Mo₂CrTa₃ (space group P4/mmm) | MS-B86bl | density of states within about 0.2 eV of the Fermi level: 0.763 states/eV per atom
Sc₄Se₃S (space group Pm3̄m) | r²SCAN-L (remark: doubtful: the k-mesh, or the interpolation on it, may be too coarse) | density of states within about 0.2 eV of the Fermi level: 0.612 states/eV per atom
ZrSc₄Zn (space group P4/mmm) | HSE06 | density of states within about 0.2 eV of the Fermi level: 0.749 states/eV per atom
CoGe₂ (cobalt digermanide) (space group Fm3̄m) | mBEEF | density of states within about 0.2 eV of the Fermi level: 0.436 states/eV per atom | mean Fermi velocity: 6.250 10⁵ m/s
MoHfSi₂C₄ (space group P3m1), under biaxial strain of +2% in the (0001) plane, other dimensions fixed | r2SCAN (remark: doubtful: the average over energy may be far from the value at the Fermi level itself, and can even change the other way) | density of states within about 0.2 eV of the Fermi level: 0.325 states/eV per atom
CuBa₂ (space group P3̄m1) | HSE06 | density of states within about 0.2 eV of the Fermi level: 0.813 states/eV per atom | mean Fermi velocity: 4.343 10⁵ m/s
Mn3Co4Ge (space group I4/mmm), +0.8% biaxial strain in the (100) plane | PBEsol | density of states within about 0.2 eV of the Fermi level: 0.588 states/eV per atom | spin polarisation near the Fermi level: 98.33 % | largest spin moment on one atom: 2.913 μB | energy relative to the unstrained cell: 1.925 meV/atom | mean in-plane stress, positive in tension: 3.339 GPa
Ti4InMgC2 (space group P-6m2) | PBEsol | density of states within about 0.2 eV of the Fermi level: 0.606 states/eV per atom | shear modulus (Hill average): 46.11 GPa | Young's modulus (Hill average): 122.3 GPa | elastic constant C11: 267.3 GPa | elastic constant C12: 75.35 GPa | elastic constant C13: 42.01 GPa
In₂Bi₂S (space group R3̄m) | HSE06 | density of states within about 0.2 eV of the Fermi level: 0.411 states/eV per atom
CrB-type vanadium monoboride, under uniaxial strain of -2.4% in the [010] direction | HISS | density of states within about 0.2 eV of the Fermi level: 0.183 states/eV per atom | mean Fermi velocity: 4.812 10⁵ m/s | energy relative to the unstrained cell: 12.14 meV/atom | uniaxial stress, positive in tension: -19.11 GPa
Mo₅GeSi₄ (space group P4/mmm) | r2SCAN (remark: doubtful) | density of states within about 0.2 eV of the Fermi level: 1.022 states/eV per atom
fluorite-type cobalt disilicide, under uniaxial strain of -2% in the [111] direction | LDA | density of states within about 0.2 eV of the Fermi level: 0.333 states/eV per atom | mean Fermi velocity: 7.528 10⁵ m/s | energy relative to the unstrained cell: 4.414 meV/atom | uniaxial stress, positive in tension: -5.577 GPa
Rh₇Ta (space group Fm3̄m) | HSE06 | density of states within about 0.2 eV of the Fermi level: 0.781 states/eV per atom | shear modulus (Hill average): 171.4 GPa | Young's modulus (Hill average): 429.9 GPa | elastic constant C11: 460.8 GPa | elastic constant C12: 206.6 GPa | elastic constant C44: 209.4 GPa
Cu₄RhW (space group F4̄3m) | SOGGA | density of states within about 0.2 eV of the Fermi level: 0.617 states/eV per atom
La₂SbO₂ (space group I4/mmm) | HSE06 | density of states within about 0.2 eV of the Fermi level: 0.141 states/eV per atom
ZnIr₂Ba₂ (space group Immm) | WC | density of states within about 0.2 eV of the Fermi level: 0.775 states/eV per atom